With rev-vdW-DF2, we obtain for N2H4 adsorbed on Rh(111) precovered with 6.0 Cl per nm² (1.01 nm² cell) a shortest N–Rh bond length between adsorbate and surface of 2.12 angstrom, a max. N-H bond length (adsorbate) of 1.04 angstrom and a d(N–N) in the adsorbate of 1.46 angstrom.